Within DFT (PBEsol), InAl₃P₂As₂ in Pmm2, no. 25 (+3% isotropic strain within the (010) plane) (remark: doubtful) is found to have a mean electronic relative permittivity of 10.15.

Within PBEsol+D3(BJ), H2CdO2 in P-3m1 (-0.8% biaxial strain in the (0001) plane) is found to have a mean electronic relative permittivity of 3.650, a long-wavelength refractive index (mean over directions) of 1.911 and a birefringence (extraordinary less ordinary index) of -0.211. Measurements on unstrained H2CdO2 (P-3m1) find a refractive index of 1.802 (at 589 nm, in the basal plane).

hawleyite (cadmium sulfide) was studied in DFT (PBEsol) (remark: doubtful), where its mean electronic relative permittivity equals 6.479 and its long-wavelength refractive index (mean over directions) equals 2.545. In experiments on it, the electronic permittivity is 5.27 (zincblende) and the refractive index is 2.5 (hawleyite, at 589 nm).

rhombohedral aluminum fluoride (+3% isotropic strain within the (0001) plane) was studied in DFT (PBEsol), where its mean electronic relative permittivity equals 1.927, its long-wavelength refractive index (mean over directions) equals 1.388, its birefringence (extraordinary less ordinary index) equals -0.004 and its lowest optical phonon at the zone centre (negative if imaginary) equals 24.03 cm⁻¹. Experiment gives unstrained AlF3 (R-3c) a refractive index of 1.38 (at 589 nm).

Within PBEsol+D3(BJ), CaH₂O₂ in P3̄m1, no. 164 (+1.5% isotropic strain within the (0001) plane) is found to have a mean electronic relative permittivity of 2.761, a long-wavelength refractive index (mean over directions) of 1.661 and a birefringence (extraordinary less ordinary index) of -0.081. In the lab, unstrained CaH2O2 (P-3m1) shows a refractive index of 1.574 (at 589 nm). In the lab, unstrained CaH2O2 (portlandite, P-3m1) shows a size of the birefringence of 0.029 (optically negative).

HfO2 in P42/nmc (+1% biaxial strain in the (001) plane) was studied in DFT (PBEsol), where its mean electronic relative permittivity equals 5.000, its long-wavelength refractive index (mean over directions) equals 2.236 and its birefringence (extraordinary less ordinary index) equals -0.136. When unstrained HfO2 (phase not stated) is measured, the electronic permittivity is 4 (from refractive index squared) and the refractive index is 1.95 (infrared).

Within DFT (PBEsol), MgYGaSnN4 in Pm (remark: doubtful) is found to have a mean electronic relative permittivity of 6.739.

Within DFT (PBE), matlockite PbFCl is found to have a mean electronic relative permittivity of 4.596, a long-wavelength refractive index (mean over directions) of 2.144 and a birefringence (extraordinary less ordinary index) of -0.130. In the lab, it shows a refractive index of 2.15 (single crystal, at 420 nm).

Within DFT (PBE), cesium oxide in R3̄m, no. 166 (-3% isotropic strain within the (0001) plane) (remark: doubtful) is found to have a mean electronic relative permittivity of 4.728.

CsCu₂Br₃ (cesium copper bromide) in Cmcm, no. 63 (1 GPa) was studied in DFT (PBEsol), where its mean electronic relative permittivity equals 4.304, its long-wavelength refractive index (mean over directions) equals 2.075 and its lowest optical phonon at the zone centre (negative if imaginary) equals -38.47 cm⁻¹.

H-LaBO3 in P21/m (+2% uniaxial strain along [001]) was studied in DFT (PBE), where its mean electronic relative permittivity equals 3.662 and its long-wavelength refractive index (mean over directions) equals 1.914. When unstrained LaBO3 (Pnma) is measured, the refractive index is 1.8 (at 589 nm, least principal value).

WSeTe in P6₃mc, no. 186 ((0001) plane strained biaxially by +1.5%, remaining dimensions unchanged) was studied in PBE+D3(BJ) (remark: doubtful), where its mean electronic relative permittivity equals 14.95.